DFT results

Calculations on the point defect Ni_Al in w-AlN (charge +1, spin 1, about C3v symmetry, nucleus: N with 1 Ni at 1.93 Å and 3 Al at 1.94 Å, 1.93 Å from the atom with the most spin) with DD-PBE0 on HSE06 geometries (remark: may be spin-contaminated) yield an isotropic part of the nitrogen-14 hyperfine tensor of 3.13 MHz, a ¹⁴N anisotropic hyperfine constant b (A∥ = a + 2b) of -6.86 MHz, a quadrupolar coupling constant C_Q for nitrogen-14 of 5.35 MHz and a spin density integrated over the atom's Voronoi cell of -0.234 electrons.